Computed values

With HSE06, we obtain for Ba2RuO5 (space group I4mm, #107) a theoretical E_g of 2.02 eV.
With HSE06, we obtain for Cs3TaTe4 (space group Pnma) a theoretical E_g of 2.38 eV.